r2SCAN+SOC run on Mg3La3Cu2AuZn3 in Imm2 finished: E_f = -0.34 eV per atom
r²SCAN run on Ba4YLu3O10 in C2 finished: E_f = -3.37 eV per atom
LDA run on Ba2SrS3 in Immm finished: E_f = -2.24 eV per atom
PBEsol run on Hf2ZrSe5S in Cm finished: E_f = -1.29 eV per atom
PET-MAD-S 1.6 (machine-learned potential) run on Cs2CdHgSb2 in P-6m2 finished: E_f = -0.51 eV per atom
PBEsol run on ScPtCo4 in F-43m finished: E_f = -0.30 eV per atom
LDA run on Pt2CuAu in I4/mmm (remark: doubtful: it includes the strain energy of another functional's geometry) finished: E_f = 0.03 eV per atom
r2SCAN-L run on Ti2RuMoC4 in P2/m (remark: doubtful: it includes the strain energy of another functional's geometry) finished: E_f = -0.35 eV per atom